Simulation summary

Compound; System; Theory; Remark; Surface-normal kinetic energy of the escaping fragment at 102.64 fs [eV]; Surface-normal kinetic energy of the escaping fragment at 126.38 fs [eV]
amorphous HfO2 with 6.7 OH per nm², then modified (added HCl: 6.7 per nm²); recoil ejection of H3O from the surface, kick along the outward normal to the group H3O as a whole, which has no covalent bonds to the surface and whose O lies 0.41 Å below the highest atom, 1.19 nm² cell at 0 K, one trajectory after a recoil of 3.361 eV, the departing fragment being the kicked atoms with any ligands that hung on them, less any that have broken away; r²SCAN molecular dynamics; "may be off, as the trajectory didn't conserve energy well; a learned potential made the glass"; 0.58; 0.17